First-principles data

Formula, Space group, Functional, Theoretical minimum vertical gap between the valence and conduction bands [eV]
monoclinic ordered Hf0.5Ti0.5O2, C2/c, DFT-HSE06, 4.92